Simulation summary

When O atom adsorbed on Rh(211) at a C precoverage of 7.5 nm⁻² (1.07 nm² surface supercell) is calculated with r2SCAN+rVV10//rev-vdW-DF2 (remark: the same calculation in rev-vdW-DF2 missed its lab check on clean surfaces; the surface itself rearranges; the search may have missed a lower arrangement of the layer; may include a further rebuilding of the surface; the slab's lower magnetic state isn't used), the ΔE_form (ref. H2O(g) and H2(g)) is 0.45 eV and the ΔΔE_ads vs. clean surface (positive = weaker binding) is 0.34 eV.

We ran r2SCAN+rVV10 on the reaction Hf-N + H2 → Hf-H + H-N of one molecule with one Hf-N bond in amorphous Hf2Si2O5N2 (at one 2.41 Å bond picked as typical, with the attacked Hf bonded to 5 O and 3 N, and the leaving N to 2 Si and 2 Hf at angles of 90°, 97° and 129° to the bond, in the product) (remark: a learned potential made the glass; other bonds change too; the attacked bond doesn't fully break; the search may have missed a lower form; the product is barely a minimum) and found that its Bader charge on the attacked Hf atom is 2.52 e, its QTAIM charge of the leaving N atom is -2.01 e, its Bader charge of the molecule's attacking hydrogen is -0.48 e and its partial charge (Bader) on the transferred H is 0.35 e.

We ran r2SCAN-D4//ωB97X-D3(BJ) on the gas-phase dissociative electron attachment e⁻ + SeMe(OSiMe3) → Se(OSiMe3) + CH3⁻ (remark: not checked against measurements) and found that its thermodynamic threshold energy at 0 K is 2.51 eV.

When He_i at the core of the undissociated 60° dislocation in Si (space group Fd-3m, #227) (Burgers vector 1/2⟨110⟩, line along ⟨110⟩, glide plane (111), core structure: glide set, with a 5/7 ring and its core atoms paired along the line, one defect per 15.4 Å of line) is calculated with HSE06 on r2SCAN geometries (remark: not checked against measurements), the most stable charge state at the dislocation core with the Fermi level at mid-gap is 0.00 e and the stable q (bulk site, E_F − E_V = E_g/2) is 0.00 e.

We ran DFT (r2SCAN) on Ti at the Σ5 (210)[001] symmetric tilt grain boundary in bcc W (substituting for W 1.6 Å from the boundary plane, one solute atom per 0.90 nm²) (remark: this method missed its lab check) and found that its segregation energy relative to a substitutional site in bulk W (negative = favorable segregation) is -0.09 eV.

When the gas-phase ligand exchange ZnCl2 + SiH2I2 → ZnClI + SiH2ClI is calculated with CCSD(T)//ωB97X-D3(BJ) (remark: not checked against measurements), the enthalpy change from reactants to products at 298 K is -34.3 kJ/mol.

We ran RPBE//r2SCAN+rVV10 on the reaction HI(g) → I(surface) + 1/2 H2(g) on I/Au(100) with 3.0 I atoms nm⁻² adsorbed on the originally clean surface (surface unit cell of 1.34 nm²) (remark: r2SCAN+rVV10 missed its lab check) and found that its mean reaction energy between zero coverage and this coverage is -0.68 eV.

We ran HSE06 on r2SCAN geometries on an In atom (with a share of the trapped electrons; neighbours O at 2.10, 2.20, 2.27 and 2.29 Å; nearest metal In at 2.83 Å; 3.26 Å from the defect) at interstitial H (charge -1; as a hydroxyl; nearest metals In at 2.6 Å, In at 2.7 Å, In at 2.9 Å, In at 3.2 Å and In at 3.2 Å) in amorphous In2O3 (remark: such values missed their lab check, which had only other elements; a learned potential made the glass; metals trap two of the electrons, and in HSE06 such forms are almost never as stable as charge +1; includes a lasting rearrangement of the glass) and found that its ¹¹⁵In nuclear quadrupole coupling constant (C_Q) is -242 MHz and its asymmetry parameter of the nuclear quadrupole interaction is 0.30.

We ran hybrid DFT (HSE06) on Sc on Hf's site next to interstitial H in monoclinic HfO2 (space group P21/c) (charge -1, spin 1/2, about C1 symmetry, nucleus: Sc with 7 O at 2.10 to 2.23 Å and 1 H at 2.38 Å, part of the defect, 4.14 Å from the atom with the most spin) (remark: transition-metal guests' couplings missed their lab check; this charge is never the stable one) and found that its isotropic ⁴⁵Sc hyperfine coupling constant A_iso is -0.41 MHz and its axial anisotropic part b of the scandium-45 hyperfine tensor (A∥ = a + 2b) is -0.64 MHz.

We ran PBEsol ΔSCF on r2SCAN geometries on Al replacing Hf complexed with Sr replacing Hf in ordered Hf0.5Zr0.5O2 (space group Pc, #7) (polar orthorhombic phase, Hf and Zr in alternate (001) planes, charge -3, atom: Al with 5 O at 1.82 to 2.18 Å, part of the defect) (remark: such values missed their lab check, which had only other elements) and found that its Al 2p core-level binding energy shift relative to substitutional Al on the Hf site in charge state -1 is -0.44 eV.

When the recoil ejection of C from the surface of Si–H-terminated 4H-SiC(0001) (one H on each outermost Si) (C held by 4 C-Si bonds to the surface, 2.10 Å below the outermost atom, knocked at 50° to the outward normal with a random open azimuth, 21.06 eV recoil, single trajectory, 0.98 nm² slab cell, 0 K) is calculated with r2SCAN molecular dynamics, the local moment μ_C (within atomic spheres, t = 4.67 fs) is 0.00 μ_B, the local moment μ_C (within atomic spheres, t = 10.02 fs) is 0.05 μ_B, the local moment μ_C (within atomic spheres, t = 16.2 fs) is 0.10 μ_B, the local moment μ_C (within atomic spheres, t = 22.5 fs) is 0.73 μ_B, the local moment μ_C (within atomic spheres, t = 28.93 fs) is 0.52 μ_B and the local moment μ_C (within atomic spheres, t = 37.51 fs) is 0.74 μ_B.

We ran r2SCAN ΔSCF on Ca replacing Y complexed with Zr replacing Y in cubic O3Y2 (space group Ia-3, #206) (charge 0, on the Y site with 6 O at 2.28 Å and the Y site with 6 O at 2.25 to 2.33 Å, atom: Ca with 6 O at 2.35 to 2.46 Å, part of the defect) (remark: such values missed their lab check, which had only other elements) and found that its Ca 2p core-level binding energy shift relative to substitutional Ca on the Y site in charge state -1 is 0.38 eV, its initial-state Ca 2p binding-energy shift with respect to the Ca_Y defect with charge -1 is 0.37 eV and its core-hole screening contribution to the Ca 2p binding-energy shift with respect to substitutional Ca_Y with charge -1 is 0.01 eV.